First-principles data

Calculations on a film of hexagonal TaB2(10-11) on hexagonal SrCuAs(10-10), lattice match 3 with r²SCAN+rVV10 (remark: this method failed a lab check: work of separation) yield an ideal work of separation of 1.33 J/m².

With r²SCAN+rVV10, we obtain for a film of cubic C(110) on orthorhombic YF3(010) an ideal work of separation of 0.327 J/m², a minimum distance across the interface d_min of 2.68 Å and an interface dipole potential step ΔV of -0.0667 eV.

With r²SCAN+rVV10, we obtain for Pnma LaBO3(101) on I4/mmm Ba2ZrS4(001) an ideal work of separation of 1.13 J/m², a minimum distance across the interface d_min of 2.72 Å and an interface dipole potential step ΔV of -0.131 eV.

Calculations on a film of cubic GaP(110) on cubic CaTe(100) with r²SCAN+rVV10 yield an ideal work of separation of 0.308 J/m², a minimum distance across the interface d_min of 2.83 Å and an interface dipole potential step ΔV of 0.510 eV.